Computed values

reaction 1/3 Rh(s) + CH3CH2I(g) → 1/3 RhI3(s) + 3/4 C(s) + 5/4 CH4(g) | optB88-vdW//rev-vdW-DF2 (remark: not checked against measurements) | electronic reaction energy ΔEr -1.33 eV | free energy change of the reaction at 200 °C, 1 bar of each gas -1.33 eV | free energy change of the reaction at 300 °C, 1 bar of each gas -1.32 eV | free energy change of the reaction at 400 °C, 1 bar of each gas -1.32 eV
reaction Ir(C2H4)2(acac)(g) + 23/2 N2O(g) → Ir(s) + 2 C2H4(g) + 5 CO2(g) + 23/2 N2(g) + 7/2 H2O(g), acac: acetylacetonate | optB88-vdW//rev-vdW-DF2 (remark: this method missed its lab check, putting depositions too far uphill) | electronic reaction energy ΔEr -27.85 eV | free energy change of the reaction at 200 °C, 1 bar of each gas -35.32 eV | free energy change of the reaction at 300 °C, 1 bar of each gas -36.74 eV | free energy change of the reaction at 400 °C, 1 bar of each gas -38.17 eV
the reaction Mo(C6H6)2(g) + 3 NH3(g) → Mo(s) + 9/2 C2H4(g) + 3 HCN(g) | RPBE//rev-vdW-DF2 (remark: this method missed its lab check, putting depositions too far uphill) | electronic reaction energy ΔEr 4.67 eV | free energy change of the reaction at 200 °C, 1 bar of each gas 1.04 eV | free energy change of the reaction at 300 °C, 1 bar of each gas 0.37 eV | free energy change of the reaction at 400 °C, 1 bar of each gas -0.29 eV
reaction 1/2 [RhCl(CO)2]2(g) + O2(g) → Rh(s) + 2 CO2(g) + 1/2 Cl2(g) | rev-vdW-DF2 (remark: this method missed its lab check, putting depositions too far uphill) | electronic reaction energy ΔEr -3.93 eV | free energy change of the reaction at 200 °C, 1 bar of each gas -4.35 eV | free energy change of the reaction at 300 °C, 1 bar of each gas -4.44 eV | free energy change of the reaction at 400 °C, 1 bar of each gas -4.53 eV